Simulation summary

compound; symmetry; case; experiment; functional; remark; result
Sc3CoIn2; P4/mmm; -1.2% biaxial strain in the (110) plane; -; PBEsol+SOC; -; "maximum local spin moment 0.807 μ_B; maximum absolute m_orb over all atomic sites 0.037 μ_B"
CaCuSb; P6₃/mmc; keeping the CaCuAs lattice; -; AM05; without LO-TO splitting; ω_max(Γ) 298 cm⁻¹
Mg₄NiZn₃; P4/mmm; -; -; PBEsol; without LO-TO splitting; ω_max(Γ) 311 cm⁻¹
SiS; Cmc2₁; under biaxial strain of +3% in the (010) plane; -; r2SCAN+D3(BJ); -; cell volume per atom 22.7 A^3/atom
In₅GaSe₃S₃; P3m1; under biaxial strain of +1.5% in the (0001) plane; -; HSE06+D3(BJ); -; cell volume per atom 26.4 A^3/atom
SrCO₃; R3m; under uniaxial strain of +1.5% in the [0001] direction, other dimensions fixed; -; SevenNet-0 (machine-learned potential); -; "strain energy 0.452 meV atom⁻¹; uniaxial stress σ (positive in tension) 0.714 GPa"
MgSc₂HfO₆; R-3; -; -; r2SCAN; without LO-TO splitting; ω_max(Γ) 673 cm⁻¹
Ga4Sn; C2/m; -; -; PET-OMat-S (machine-learned potential); doubtful: it relaxed to a cell whose proportions differ from the given one's by over 8%; cell volume per atom 22.0 A^3/atom
LiTaN₂; I-42d; -; -; PBEsol; doubtful; hole effective mass (harmonic mean over directions) 1.563 m_e
Ga₅AlAs₆; P3m1; -; -; r2SCAN+D4; -; calculated bandgap 1.13 eV
Pd₅Cu; P-62m; -; -; PET-MAD-S 1.6 (machine-learned potential); -; E_form -0.02 eV per atom
CuHg₂InSe₄; I-42m; -; -; HSE06; -; E_form -0.45 eV per atom
Sc₂TiZn; P4/mmm; -; -; HSE06; -; E_form -0.13 eV per atom
ordered HgS₀.₂₅Se₀.₂₅Te₀.₅; P-42m; -; -; Stillinger-Weber (force field); -; bulk modulus K 49 GPa
Ge₅Si; P3m1; [0001] axis strained uniaxially by +1.6%; -; PBEsol on HSE06 bands with spin–orbit coupling; doubtful; "300 K electron mobility averaged over x, y and z 3157 cm²/Vs; electron mobility along the stress direction at 300 K 4094 cm²/Vs; electron mobility μ_e at 300 K averaged over directions normal to the stress axis 2689 cm²/Vs; μ_p at 300 K (isotropic average) 5341 cm²/Vs; hole mobility along the stress direction at 300 K 1215 cm²/Vs; 300 K mobility of holes averaged over directions perpendicular to the stress 7404 cm²/Vs"
MgSiO₃; Ibam; shear strain of +2.25% between the [001] and [010] directions; unstrained MgSiO3 (enstatite, Pbca): band gap 8.8 eV (300 K, normal-incidence specular reflectance); GW (G0W0@r2SCAN); -; calculated bandgap 7.36 eV
HfZrSb; C2/c; -; -; SCAN; doubtful: it includes the strain energy of another functional's geometry; mixing energy relative to Zr₂Sb and Hf₂Sb in the I4/mmm structure 1.163 meV atom⁻¹
Bi₃S₃O₂; I4/mmm; [100] axis strained uniaxially by -1.5%; -; r2SCAN+D3(BJ); without LO-TO splitting; ω_max(Γ) 533 cm⁻¹
TiBiS₂; P-6m2; -; -; PBEsol; -; lowest zone-centre optic mode frequency (negative when imaginary) 40.38 cm⁻¹
Mg3ZrCu4; Im-3m; -; -; PBEsol; -; E_form 0.00 eV per atom
LaAgCdAs₂; P3m1; keeping the LaAgCdP₂ lattice; -; optB88-vdW; -; calculated bandgap 0.48 eV
V4NiPd; P2/m; -; -; PBEsol; -; calculated bandgap 0.00 eV
ordered In₀.₅Al₁.₅O₃; Cm; -; -; LDA; -; cell volume per atom 10.3 A^3/atom
Cu₇Si; Fm-3m; [110] axis strained uniaxially by +0.5%; -; r2SCAN; -; "density of electronic states g(E) within roughly 0.2 eV on either side of the Fermi level 0.255 states/eV per atom; strain energy 0.153 meV atom⁻¹; uniaxial stress σ (positive in tension) 0.843 GPa"